Calculated properties

HSE06 run on isolated chromium adatom on an unsupported 2H-MoS2 monolayer finished: equilibrium charge state at midgap = 1 e, most positive stable charge state = 1 e, most negative stable charge state = 0.00 e